Calculated properties

Within PET-OMat-S (machine-learned potential), α-molybdenum diboride (remark: without LO-TO splitting) is found to have a highest optical phonon frequency at Γ of 855 cm-1. Within PBEsol, Mg7S6Se (Imm2) is found to have a volume of 23.0 Å³ per atom. BaCaHf2O6 (P4/mmm) (at 10 GPa) was studied in r²SCAN, where its calculated bandgap equals 4.32 eV. A free-standing 2D crystal of phosphorus (strained -1.6% along both in-plane axes) was studied in revPBE, where its electron affinity χ equals 4.13 eV. NiCo2RuSi8 (P4/mmm) was studied in PBEsol, where its mean density of states in a window of roughly ±0.4 eV centred on EF equals 0.340 states/eV per atom. Within PET-OMat-S (machine-learned potential), α-pentatantalum trisilicide (I4/mcm) is found to have a formation enthalpy of -0.61 eV per atom. When it is measured, the formation enthalpy is -76 kcal/mol (298 K). Within PBE, ordered Hf0.8Zr0.2C (R-3m) ((0001) biaxial strain, ε = -2%) is found to have a volume of 12.3 Å³ per atom. lithium tellurite (C2/c) ((001) biaxial strain, ε = -3.6%) was studied in HSE06@PBE, where its calculated bandgap equals 4.50 eV.